crystal, symmetry, case, functional, remark, result
Ba2Te3, P-1, -, the RPA on formation and cohesion (on r²SCAN's orbitals), -, atomisation energy per atom within the random phase approximation (RPA) 3.66 eV atom⁻¹; random-phase-approximation (RPA) formation energy -1.61 eV atom⁻¹
Cu2AlBO4, I-4, -, r2SCAN meta-GGA, -, ΔHf -1.9 eV atom⁻¹
Mg5VO6, C2/m, -, HSE06 hybrid DFT, -, highest magnetic moment on any atom 2.23 μ_B; net magnetization 0.00 T; ferromagnetic stabilization energy relative to the lowest competing magnetic order -4 meV per magnetic atom
CaPbZr2O6, Pmc21, -, "r²SCANh, of the electrons alone, at long wavelengths", -, real part of the refractive index 2.170; double refraction 0.025
C6H12PN3, R3m, -, r2SCAN meta-GGA, -, net magnetic moment μ 0.0 Bohr magnetons per atom
CaTi2SnO6, Amm2, (031) surface, r2SCAN meta-GGA, -, surface energy σ 1.0 J m-2
defect chalcopyrite zinc gallium selenide, -, -, the RPA on a reaction (on r²SCAN's orbitals), -, RPA energy of the decomposition reaction yielding solid selenium 1.03 eV per Se atom
LiGeCl3, R3c, -, r²SCAN+rVV10, -, computed band gap 4.2 eV
PrCo2In, Pmma, -, DFT (PBEsol), -, mean atomic volume 18 Å^3/atom
SrPbTi2O6, I4mm, -, r2SCAN meta-GGA, -, net magnetic moment μ 0.0 Bohr magnetons per atom
KCuNb3O9, Pnc2, -, r²SCAN+U, -, shear modulus of elasticity 77 GPa; modulus of elasticity in tension 195 GPa
distrontium cerate, Pbam, "gap: HSE06, wavelength: 589, thickness: 500", "r²SCAN+U with independent particles and HSE06's gap, at long wavelengths", -, long-wavelength refractive index (IPA) 1.93; Δn(ω→0) in the IPA 0.045
BaMnF6, R-3m, -, r²SCAN+U, -, bulk modulus K 60 GPa
LiAgO2, P21/c, -, r2SCAN meta-GGA, -, ρ_calc 5.42 g cm⁻³; E_hull (compound itself excluded from the hull) 24 meV per atom; cohesive energy 3.41 eV atom⁻¹
Ba3PdIn2, C2/c, (130) surface plane, r2SCAN meta-GGA, -, surface energy σ 0.5 J m-2
YPtCu, Pnma, (102) surface plane, r2SCAN meta-GGA, -, surface energy σ 1.4 J m-2
Li4Pt3Si, R32, -, r2SCAN meta-GGA, -, ρ_calc 9.39 g cm⁻³; E_hull (compound itself excluded from the hull) -37 meV per atom; cohesive energy 4.26 eV atom⁻¹; DOS(EF) 0.27 per eV per atom
Cu5Cr2O10, P-1, -, r²SCAN+U, not an altermagnet, maximum spin polarization of the current over all directions 0.00 %; largest altermagnetic band splitting 0.00 eV; average altermagnetic (AM) splitting of opposite-spin bands 0.000 eV
BaMgPF, P4/nmm, -, r2SCAN meta-GGA, -, ΔHf -2.3 eV atom⁻¹
Ba3Bi2O6, I4/mmm, -, r²SCAN+rVV10, -, ρ_calc 7.34 g cm⁻³; E_hull (compound itself excluded from the hull) 33 meV per atom; cohesive energy 4.87 eV atom⁻¹
YGa2, P6/mmm, (11-22) surface plane, r2SCAN meta-GGA, -, WF 4.0 eV
BaAg3F6, Cmmm, (041) surface plane, r2SCAN meta-GGA, perhaps lowered by a distortion, surface energy σ 0.3 J m-2
Fe5Sn7, I4mm, -, r2SCAN meta-GGA, -, ρ_calc 7.88 g cm⁻³; E_hull (compound itself excluded from the hull) 156 meV per atom; cohesive energy 3.69 eV atom⁻¹; DOS(EF) 0.51 per eV per atom
Cs2VF5, Pnma, -, r²SCANh, -, ΔHf -3.3 eV atom⁻¹